DFT results

Y2Te2S, neutral S antisite on the Te site (S_Te) in a sheet, 35-site supercell by HSE06@PBE → ionization energy 6.20 eV